Simulation summary

compound, space group, system, method, remark, result
CuSn2, "Fm-3m, no. 225", -, HSE06, doubtful, "near-Fermi-level density of states (DOS, window half-width ≈ 0.2 eV) 0.441 states/eV per atom; mean magnitude of the group velocity on the Fermi surface 11.78 10⁵ m/s"
Zr6NiGa2, "P-62m, no. 189", at 4 GPa, OFR2, -, "near-Fermi-level density of states (DOS, window half-width ≈ 0.2 eV) 1.080 states/eV per atom"
ordered GeS0.5Se0.5, "I-42d, no. 122", -, optB88-vdW, -, "near-Fermi-level density of states (DOS, window half-width ≈ 0.2 eV) 0.361 states/eV per atom"
hexagonal YSi2, -, -, PBEsol+SOC, -, "near-Fermi-level density of states (DOS, window half-width ≈ 0.2 eV) 0.619 states/eV per atom"
MgPtNiZn, "I-4m2, no. 119", -, HSE06, -, "near-Fermi-level density of states (DOS, window half-width ≈ 0.2 eV) 0.218 states/eV per atom; mean magnitude of the group velocity on the Fermi surface 10.58 10⁵ m/s"
InGaAsSb, P4mm, +1.5% biaxial strain in the (001) plane, r2SCAN, -, "near-Fermi-level density of states (DOS, window half-width ≈ 0.2 eV) 0.349 states/eV per atom; mean magnitude of the group velocity on the Fermi surface 8.311 10⁵ m/s; intraband plasma frequency ωp (isotropic average) 5.292 eV; ωp (basal plane) 6.322 eV; intraband plasma frequency ωp (E ∥ c) 2.024 eV; product of resistivity and electron mean free path, averaged over directions 16.74 10⁻¹⁶ Ω m²"
CaYRh2, Fm-3m, -, HSE12s+SOC, -, "near-Fermi-level density of states (DOS, window half-width ≈ 0.2 eV) 0.304 states/eV per atom; mean magnitude of the group velocity on the Fermi surface 8.801 10⁵ m/s"
ordered Hf0.5Ti0.5B2, "Pmmm, no. 47", -, HSE06, -, "near-Fermi-level density of states (DOS, window half-width ≈ 0.2 eV) 0.094 states/eV per atom; G_VRH 264.9 GPa; E_VRH 595.6 GPa; ν_VRH 0.124; longitudinal wave velocity of the polycrystalline aggregate 8.715 km/s; speed of sound (shear waves, polycrystal) 5.708 km/s"
Nb4Mo3Pt, "Pmmm, no. 47", +3% isotropic strain within the (001) plane, r2SCAN, -, "near-Fermi-level density of states (DOS, window half-width ≈ 0.2 eV) 0.658 states/eV per atom; E_strain 27.70 meV atom⁻¹; average in-plane stress (tensile positive) 8.487 GPa"
Y4P3Se, I4/mmm, -, WC, -, "near-Fermi-level density of states (DOS, window half-width ≈ 0.2 eV) 0.215 states/eV per atom"
NbMoSi4, "C2/m, no. 12", -, MS1, -, "near-Fermi-level density of states (DOS, window half-width ≈ 0.2 eV) 0.271 states/eV per atom"
NbW2Si6, "C222, no. 21", -, PBEsol, -, "near-Fermi-level density of states (DOS, window half-width ≈ 0.2 eV) 0.244 states/eV per atom; G_VRH 163.1 GPa; E_VRH 391.6 GPa; ν_VRH 0.201; longitudinal wave velocity of the polycrystalline aggregate 7.151 km/s; speed of sound (shear waves, polycrystal) 4.375 km/s"
Ce3AlN, Pm-3m, -, AM05, -, "near-Fermi-level density of states (DOS, window half-width ≈ 0.2 eV) 2.182 states/eV per atom; near-EF spin polarization 31.98 %; largest atomic spin magnetic moment 0.493 μ_B"
LaAu5, F-43m, -, r2SCAN+rVV10, -, "near-Fermi-level density of states (DOS, window half-width ≈ 0.2 eV) 0.503 states/eV per atom"
VMoSi, Ima2, -, AM05, -, "near-Fermi-level density of states (DOS, window half-width ≈ 0.2 eV) 0.952 states/eV per atom"
Mn3BiI3, "Pm, no. 6", -, LDA, not the ground state, "near-Fermi-level density of states (DOS, window half-width ≈ 0.2 eV) 0.980 states/eV per atom; near-EF spin polarization -80.96 %; largest atomic spin magnetic moment 4.232 μ_B"